Simulation summary

Experimentally, Au2Al (γ) has a formation enthalpy of -104.7 kJ/mol, or -0.3617 eV/atom. Within PET-OMAD-S (machine-learned potential), Au2Al (space group C2/c) is found to have a formation energy per atom of -0.3 eV/atom.
Within MACE-MPA-0 (machine-learned potential), Ba3GeO (space group Pm-3m, no. 221) is found to have a bulk modulus B of 41 GPa.
Mo3S8V (space group P-6m2, no. 187) (under 1.5 GPa pressure) was studied in HSE06+D3(BJ), where its largest local magnetic moment (spin contribution) equals 1.094 μB.
Within PBEsol, B-tantalum pentoxide (space group C2/c, no. 15) (+1% isotropic strain within the (100) plane) (remark: doubtful) is found to have an electron effective mass m* of 1.69 mₑ.
Within HSE06+D3, C2H6Zn (space group P21/c, no. 14) (remark: doubtful) is found to have an electron effective mass m* of 1.35 mₑ.
COV2 (space group P63/mmc, no. 194) was studied in PET-MAD-S 1.6 (machine-learned potential) (remark: without LO-TO splitting), where its highest phonon wavenumber at q = 0 (without LO–TO splitting) equals 695 cm-1.
MnPtNi2 (space group P4/mmm) (at 2.5 GPa) was studied in r²SCAN, where its net magnetization equals 1.4 μB/atom.
Within SCAN, Bi2Rb2Sc2Te (space group I4/mmm, no. 139) is found to have a DOS within ~0.2 eV of E_F of 0.272 states/eV per atom.
Within PBEsol, AlCo4Ti5 (space group P4/mmm, no. 123) is found to have a bulk modulus B of 156 GPa.
N6Ti3W (space group Cmc21, no. 36) (lattice parameters set to Zr3WN6 values) was studied in r²SCAN, where its orientationally averaged effective hole mass (harmonic average) equals 1.586 mₑ.
Sc2NiCu2 (space group I4/mmm) was studied in HSE06, where its DOS within ~0.2 eV of E_F equals 0.416 states/eV per atom.
Hf3SbN (space group Pm-3m) was studied in PBEsol, where its atomic volume equals 17 Å³ per atom.
Within HSE06, STe3VW (space group P3m1, no. 156) (lattice parameters set to WMoSTe3 values) is found to have a net magnetization of 0.2 μB/atom.
Within r²SCAN, Al8AsN7 (space group Fmm2, no. 42) is found to have a bulk modulus B of 180 GPa.
Within r²SCAN, yttrium monoselenide (space group Pm-3m, no. 221) (remark: without LO-TO splitting) is found to have a highest phonon wavenumber at q = 0 (without LO–TO splitting) of 132 cm-1.
C6Cl2N2S4 (space group P21/c) (at 2 GPa) was studied in rVV10 (remark: without LO-TO splitting), where its highest phonon wavenumber at q = 0 (without LO–TO splitting) equals 1526 cm-1.